Compound  System  Theory  Remark  C 1s core-level binding energy (CLBE, from the surface's pre-adsorption vacuum level, aligned to one measured peak) [eV]
α-cristobalite SiO2(101) with 4.9 Q³ silanols/nm²  C atom (in C2H6OSSb; bonded to 3 H and C) of the adsorbed product of the step O-Sb(OEt)2* + H2S → O-Sb(OEt)(SH)* + EtOH (earlier: Sb(OEt)3 binds at O-H and loses OEt as EtOH), coverage 0.61 per nm²  HSE06 ΔSCF on r2SCAN+rVV10 geometries  its lab check passed, but had no case like this; the product may have lower forms; less sure, as electrons probably drifted into a level that the hole pulls down  290.30
hydroxylated α-Al2O3(0001) slab carrying 15.3 bridging OH groups per square nanometer of surface  C atom (in a molecule with no bond to the surface; bonded to N and 2 C; C-N 1.36 Å, C-C 1.40 to 1.41 Å) of intact adsorbed benzotriazole, coverage 0.73 per nm²  HSE06 ΔSCF on r2SCAN+rVV10 geometries  its lab check passed, but had no case like this  290.54
β-Si3N4 (0001) with surface densities of 6.0 nm⁻² for NH2 and 6.0 nm⁻² for NH  C atom (in a molecule with no bond to the surface; bonded to 2 H, N and C) of intact adsorbed (3-aminopropyl)triethoxysilane, coverage 0.67 per nm²  HSE06 ΔSCF on r2SCAN+rVV10 geometries  its lab check passed, but had no case like this  290.01